ZnMnO(AsO₄) (Pnma) by r2SCAN+U => largest site-resolved magnetic moment 3.37 Bohr magnetons, magnetic polarization J 0.46 T, energy gain of the FM state over the most stable alternative spin configuration 1 meV per magnetic atom
ErSiO (R-3m), (0001) surface by r²SCAN (remark: 4f levels left out) => IP 3.3 eV
WZnAl₂ (P4/nmm) by GGA-PBEsol => ρ 8.71 g/cm³, decomposition energy (negative if stable) 24 meV atom⁻¹, density of states at the Fermi level 0.09 per eV per atom
RbUI6 (R-3) by r2SCAN+rVV10 => V/N 44 Å^3/atom
Ce₃Cr₂N₆ (I4/mmm) by r²SCAN => largest site-resolved magnetic moment 1.63 Bohr magnetons, magnetic polarization J 0.00 T, magnitude of the spin polarization at the Fermi level 0.00 %, energy gain of the FM state over the most stable alternative spin configuration -5 meV per magnetic atom
CoPdGe₂ (011) surface (Pmc2₁) by r²SCAN => surface energy 1.5 J m-2
zinc ultraphosphate (P1̄) by r²SCAN => theoretical bandgap 5.5 eV
Zr4AlN2 (Cmcm) by GGA-PBEsol => net magnetization 0.0 Bohr magnetons per atom
Ti₃InN (Pm3̄m) by r²SCAN => V/N 15 Å^3/atom
MgFe₂Ti₂Sn(PO₄)₆ (R3) by r2SCAN+U => formation energy per atom -2.5 eV atom⁻¹
ScTiN2 (R-3m) by r2SCAN, from the Fermi surface => average plasma frequency 5.69 eV
Sm₃Cu₃Sb₄ (I4̄3d), native Cu interstitial by the study of a defect (r2SCAN, against HSE06's band edges) => ΔEf of the defect at midgap under optimal growth conditions for its formation 1.27 eV, interstitial formation energy at mid-gap (elemental reference) 1.27 eV